{"formula": "tetragonal Cs2SCl4Br2", "sg": "I4/mmm", "xc": "DFT (PBEsol)", "calculated lowest direct band-gap energy E_dir [eV]": 2.154}
{"formula": "monoclinic MgCdZnSe2S", "sg": "P21", "xc": "PBE0-1/3", "calculated electronic band gap [eV]": 3.80}
{"formula": "orthorhombic Al4BPAs4", "sg": "Imm2", "xc": "evGW0@r²SCAN", "calculated electronic band gap [eV]": 1.56}
{"formula": "tetragonal Nb2MnIn", "sg": "P4/mmm", "case": "-1.5% biaxial strain in the (001) plane", "xc": "MACE-MPA-0 (machine-learned potential)", "average volume per atom [A^3/atom]": 17.2}